Computed values

Crystal & Space group & Case & Method & Formation energy [eV per atom] & expt. \\
\hline
ThURh6 & Fm-3m & - & GGA-PBE & -0.68 & - \\
Cu3Au-type Mg$_{3}$In & - & - & r²SCAN & -0.11 & - \\
ZrPtSn & P63mc & - & GGA-PBE & -0.87 & - \\
Y$_{3}$BiThSe$_{5}$ & Cmmm & - & r²SCAN+rVV10 & -1.65 & - \\
CrNi$_{3}$B$_{5}$ & Cmcm & - & r²SCAN & -0.28 & - \\
alpha-AgF2 & Pbca & - & r²SCAN+rVV10 & -1.34 & formation enthalpy -354 kJ/mol (298.15 K) \\
NaMn$_{2}$O$_{4}$ & C2/c & - & r²SCAN & -2.02 & - \\
iron(II) titanate & P$\bar{1}$ & - & r²SCAN+U & -2.59 & FeTiO3 (R-3): formation enthalpy -2.5609 eV/atom (298 K) \\
Fe$_{8}$Ge$_{3}$O$_{16}$ & P1 & - & r²SCAN+U & -1.70 & - \\
NaBeAs & P4/nmm & - & r²SCAN+rVV10 & -0.51 & - \\
YPdGa & Pnma & - & GGA-PBE & -0.90 & - \\
TbNbO4 & C2/m & - & r²SCAN & -3.23 & - \\
Ba$_{2}$Sc$_{2}$S$_{5}$ & Ima2 & - & r²SCAN+rVV10 & -2.30 & - \\
PbAl$_{2}$S$_{4}$ & Cccm & - & r²SCAN+rVV10 & -1.12 & - \\
LiGaSiO$_{4}$ & I2$_{1}$2$_{1}$2$_{1}$ & - & r²SCAN & -2.55 & - \\
CaCu5-type lanthanum pentanickel & - & - & r²SCAN & -0.23 & formation enthalpy -159 kJ/mol (298 K, aluminium solution calorimetry) \\
sodium sulfite & P$\bar{3}$ & - & r²SCAN & -1.81 & formation enthalpy -261.2 kcal/mol (291 K) \\
Os$_{9}$Cu & P$\bar{6}$m2 & - & GGA-PBE & 0.07 & - \\
sodium bismuth fluoride & P3 & - & r²SCAN & -2.76 & - \\
Zn3Sn7 & P-1 & - & r²SCAN & 0.04 & - \\
BaSeF$_{6}$ & R$\bar{3}$m & - & r²SCAN+rVV10 & -2.72 & - \\
copper thiophosphate & P$\bar{4}$3m & - & r²SCANh & -0.37 & - \\
Sc$_{3}$Ni$_{4}$Sb$_{4}$ & I$\bar{4}$2m & - & GGA-PBE & -0.63 & - \\
Ba$_{3}$Lu$_{4}$O$_{9}$ & R32 & - & r²SCAN & -3.46 & - \\
antimony trifluoride & P2$_{1}$3 & - & r²SCAN+D4 & -2.44 & SbF3 (Ama2): formation enthalpy -217.2 kcal/mol (298 K) \\
CoPS & Pmn21 & - & GGA-PBE & -0.58 & - \\
TaVO$_{4}$ & I4$_{1}$md & - & GGA-PBE & -2.60 & - \\
Mn$_{2}$OCl$_{2}$ & Fdd2 & - & r²SCAN & -1.67 & - \\
2H-CdI2 & P-3m1 & - & HSEsol & -0.69 & formation enthalpy -203 kJ/mol, or -0.701 eV/atom (CdI2 type) \\
NiBe$_{3}$ & P6$_{3}$/mmc & NM calculation & r²SCAN & -0.28 & - \\
Ra$_{2}$BaWO$_{6}$ & R$\bar{3}$ & - & HSE & -2.63 & - \\
Li$_{2}$MnVF$_{6}$ & R3 & - & r²SCAN+U & -3.04 & - \\